Simulation summary

When Si dangling bond back-bonded to two Si and one O near the Al2O3/Si(001) interface (0.6 Å into the Si from interface 1, the upper (001) face of Si against Al2O3, total charge -1, reaction: Si-H + H in a bond of the channel → bare Si + H2) is calculated with HISS (remark: one path at one site in one model; the bonds that change differ from those named; the same calculation in HSE06 missed its lab check), the energy of the initial state relative to the neutral dangling bond alone, H2 in the gas and an electron at the conduction edge of Si is -0.20 eV, the energy of the transition state relative to the neutral dangling bond alone, H2 in the gas and an electron at the conduction edge of Si is 1.25 eV and the energy of the final state relative to the neutral dangling bond alone, H2 in the gas and an electron at the conduction edge of Si is 0.03 eV.
When a Si dangling bond (backed by two Si and one O) near the interface of HfSiO4 on Si(001) (0.6 Å into the Si from interface 2, the lower (001) face of Si against HfSiO4, total charge -1, reaction: Si-H + H in a bond of the channel → bare Si + H2) is calculated with HISS (remark: one path at one site in one model; the bonds that change differ from those named; the same calculation in HSE06 missed its lab check), the energy of the initial state relative to the neutral dangling bond alone, H2 in the gas and an electron at the conduction edge of Si is -0.72 eV, the energy of the transition state relative to the neutral dangling bond alone, H2 in the gas and an electron at the conduction edge of Si is 0.78 eV and the energy of the final state relative to the neutral dangling bond alone, H2 in the gas and an electron at the conduction edge of Si is 0.18 eV.